Within r2SCAN, YPt5As in P4/mmm is found to have an elastic constant (C11) of 254 GPa, an elastic constant (C12) of 184 GPa, an elastic constant (C13) of 142 GPa, an elastic constant (C33) of 282 GPa, an elastic constant (C44) of 52.6 GPa and an elastic constant (C66) of 89.3 GPa.
As5Sc4Ti in I4/m was studied in r2SCAN, where its elastic constant (C16) equals 19.6 GPa.
Within r2SCAN, Cu2Pd9Pt in P4/mmm is found to have an energy of formation of -0.04 eV/atom.
Within r2SCAN+rVV10, MnSbSe2 in P21/m is found to have a largest spin moment within a sphere of 3.79 μB.